{"compound": "CaYB₄", "space_group": "P6/mmm", "method": "rev-vdW-DF2", "ΔH_f [eV atom⁻¹]": -0.4}
{"compound": "HfZrPtTe6", "space_group": "Cm", "method": "r²SCAN+SOC", "remark": "doubtful: it includes the strain energy of another functional's geometry", "ΔH_f [eV atom⁻¹]": -0.8}
{"compound": "Li₂YSbTe₃Se", "space_group": "Pm", "method": "DFT (PBEsol)", "ΔH_f [eV atom⁻¹]": -1.0}
{"compound": "Mg₂ZnS₃", "space_group": "P3̄m1", "method": "TM", "ΔH_f [eV atom⁻¹]": -1.2}